Simulation summary

1. PbSiGe₂ (No. 160): DFT-PBE mean density of states in a window of roughly ±0.4 eV centred on EF 0.171 states/eV per atom
2. NbMn₂Al (No. 225): DFT-PBE mean density of states in a window of roughly ±0.4 eV centred on EF 0.755 states/eV per atom, spin polarization ratio near the Fermi energy -78.91 %, maximum local spin moment 1.200 μB
3. NiCu2Al (F-43m), neutral Cu vacancy (next to 4 Cu and 4 Ni), 32-atom cell: DFT-PBEsol mean density of states in a window of roughly ±0.4 eV centred on EF 0.428 states/eV per atom
4. AuSn₂Sb₂ (No. 2), neutral Au_Sb center, 30-atom cell: DFT-PBEsol mean density of states in a window of roughly ±0.4 eV centred on EF 0.405 states/eV per atom
5. Hf₂S (No. 194), N_S center, 1 in 8: DFT-PBE mean density of states in a window of roughly ±0.4 eV centred on EF 0.402 states/eV per atom
6. NbMoS₄ (No. 51): PBE+D2 (remark: doubtful) mean density of states in a window of roughly ±0.4 eV centred on EF 0.451 states/eV per atom
7. B₃N₂P (No. 156): PW91 mean density of states in a window of roughly ±0.4 eV centred on EF 0.029 states/eV per atom
8. AgTeSe2 (I4/mmm): DFT-PBEsol mean density of states in a window of roughly ±0.4 eV centred on EF 0.448 states/eV per atom, highest Γ-point phonon frequency of the simulation cell 164.1 cm⁻¹